* Al3Ga3N7Sc in Cm, zinc atom occupying an aluminum lattice site (site 2 of 3), 1 in 9: DFT (LDA) total spin magnetic moment of the cell 0.951 Bohr magnetons, maximum local spin moment 0.174 Bohr magnetons